First-principles data

formula & space group & case & theory & remark & result \\
\hline
one Zr atom on defect-free freestanding single-layer 1T-HfSe2 & - & - & rev-vdW-DF2 on r²SCAN+rVV10 geometries & the same calculation in r2SCAN+rVV10 missed its lab check; may not be converged & E_ads at the most favorable site, referenced to the isolated atom, positive for binding 5.13 eV; transition-state energy for penetration relative to the free atom -3.33 eV \\
hexagonal Ru & P6_3/mmc & substitutional Mn-Mn pair on Ru sites, spin-up/spin-down pair at r = 2.71 Å, sites 2.71 Å apart in the undistorted lattice, 4 matrix atoms neighbouring both, periodic cell of 96 sites & r²SCAN & this method missed its lab check on indium's pairs in Cu and Ag; the functionals find different magnetic states; this functional magnetizes the host in some of these cells, perhaps spuriously & binding energy of the complex (positive if association is favoured) 0.044 eV \\